Calculations on Ni/Si-terminated NiSi(111) with adsorbed CH2CHCH2 with optB88-vdW//rev-vdW-DF2 (remark: the same calculation in rev-vdW-DF2 missed its lab check) yield a ΔEf [CH4(g)/H2(g) reference] of 1.16 eV. Calculations on gaseous Ru(C4H6)⁺ (doublet, cation of: (butadiene)ruthenium) with ωB97X-D3(BJ) yield a vibrational zero-point energy of 2.428 eV. Calculations on a V_{O} center in alpha-aluminum oxide (M_tot = 0 μ_B at q = 0, M_tot = 1 μ_B at q = -1) with DD-r²SCAN (remark: one charge is never the lowest (negative U); such values missed their lab check) yield a Franck–Condon shift dFC in charge state 0, from the geometry of charge state -1 of 2.00 eV, a Huang-Rhys parameter for charge state 0, from the relaxed geometry of charge state -1 of 44, an accepting-mode phonon energy ħΩ for charge state 0, along the 0/-1 configuration coordinate of 40 meV, an accepting-mode phonon energy ħΩ for charge state -1, along the 0/-1 configuration coordinate of 37 meV and an emission FWHM at 0 K for hole capture in charge state -1 of 0.73 eV. Calculations on the reaction TaCp(CO)* → Ta(Cp)* + CO* on Si-terminated TaSi2(10-12) with harmonic transition-state theory on rev-vdW-DF2 (remark: this method missed its lab check on barriers; the surface itself rearranges) yield a log10 of the rate constant of the forward reaction in s⁻¹ at 200 °C of 8.3, a log10 of the rate constant of the forward reaction in s⁻¹ at 300 °C of 9.2 and a log10 of the rate constant of the forward reaction in s⁻¹ at 400 °C of 9.9. With DFT-HSE06, we obtain for a Ti_{i} center in wurtzite gallium(III) nitride (charge +1, spin 3/2, about C3v symmetry, nucleus: Ti with 6 N at 2.18 to 2.38 Å and 6 Ga at 2.34 to 2.56 Å, part of the defect and with the most spin) (remark: transition-metal guests' couplings missed their lab check; the ground state is unsure; much of the isotropic part may be the PAW potential's error; the orbital term is left out, and may be large) a ⁴⁷Ti principal hyperfine coupling constant (smallest in magnitude) of 24.0 MHz, a principal titanium-47 hyperfine parameter of intermediate magnitude of 25.6 MHz, a largest-magnitude principal value of the ⁴⁷Ti hyperfine tensor of 25.6 MHz and a core contribution to A_iso(⁴⁷Ti) of 35.4 MHz. Calculations on a single Au adatom on monolayer MoS2 with r²SCAN+rVV10 (remark: this method missed its lab check on metal adatoms) yield an E_ads (vs. isolated atom, negative = bound) of -1.042 eV. Calculations on the surface reaction Al(CH3)2Br_ads → Al(CH3)Br_ads + CH3_ads over Mo(321) with harmonic transition-state theory on rev-vdW-DF2 (remark: this method missed its lab check on barriers; the saddle is mainly another motion than the bond's breaking; further bonds break past the saddle) yield a log10 of the rate constant of the forward reaction in s⁻¹ at 200 °C of 12.4, a log10 of the rate constant of the forward reaction in s⁻¹ at 300 °C of 12.5, a log10 of the rate constant of the forward reaction in s⁻¹ at 400 °C of 12.6, a log10 of the reverse reaction rate per site in s⁻¹ at unit coverages and 300 °C of 7.7 and a log10 of the reactive sticking coefficient at 300 °C of 0.0. Calculations on an O vacancy holding two H in amorphous In-Zn oxide (In:Zn = 1:5) (mean over sites) with HISS (remark: a learned potential made the glass; not checked against measurements; a larger cell would probably lower r2SCAN's barrier at most sites) yield a smallest single-jump barrier from two H on metal atoms to one on a metal and one in an OH group in the 0 charge state of 1.47 eV. Calculations on the reaction O-H* + HfCp2Me2 → O-Hf(C5H5)Me2* + CpH (HfCp2Me2 = bis(cyclopentadienyl)dimethylhafnium) at a full inhibitor layer of butanethiol (bound by BuSH + OH* → C4H9S* + H2O; 3.3 per nm²), less one molecule per cell, on amorphous HfO2 with 6.7 OH/nm² (at a gas pressure of 10 Pa, in a 1.19 nm² simulation cell) with transition-state theory on optB88-vdW//r²SCAN+rVV10 (remark: not checked against measurements; one patch of a glass that a learned potential made; with estimated vibrations) yield a log10 of the site-normalized net reaction rate in s⁻¹ at 150 °C, with competing channels neglected of -4.7, a log10 of the site-normalized net reaction rate in s⁻¹ at 250 °C, with competing channels neglected of -4.3 and a log10 of the site-normalized net reaction rate in s⁻¹ at 350 °C, with competing channels neglected of -4.1. With r²SCAN-D4//ωB97X-D3(BJ), we obtain for gaseous SiH3(OPh) (name: (phenoxy)silane) (remark: not checked against measurements) a VIE of 8.43 eV and an IP_ad of 8.11 eV. With r²SCAN ΔSCF, we obtain for an In atom (neighbours O at 2.03, 2.12 and 2.16 Å; H at 1.71 Å; nearest metal Zn at 3.03 Å; 1.71 Å from the defect) at an O vacancy holding two H (charge +2; as one H on metal and a hydroxyl; the missing O was bonded to 2 In and 1 Zn; nearest metals In at 2.0 Å, Zn at 2.5 Å, Zn at 2.8 Å, Zn at 3.7 Å and Ga at 4.0 Å) in amorphous InGaZnO4 of low density (4.75 g/cm³) (remark: not checked against measurements; a learned potential made the glass; includes a lasting rearrangement of the glass; without the cell's charged background, about 0.2 eV higher per unit of positive charge) an In 3d BE shift vs. mean In BE of the defect-free film of 0.23 eV. With transition-state theory on PBE0-D3(BJ) on r²SCAN+rVV10 geometries, we obtain for one H2O molecule in a-SiBCN (8 at.% H, Si28B24N54C8H10 supercell) (remark: not checked against measurements; the glass is a bond-switching model; may hold only below about 10^-3 Pa; for the intact gas, which may also react with the glass; may be too low, as a cell with no path isn't counted; uncertain by an order of magnitude or more; a real film may be far more permeable; in some cells what the saddle joins is unconfirmed, or the barrier is only a lower bound for its path, or a lower path may be missing, or the gas only turns or shifts at the saddle) a common logarithm of the infinite-dilution permeability in mol m⁻¹ s⁻¹ Pa⁻¹ at T = 25 °C (median of 4 supercells) of -21.1.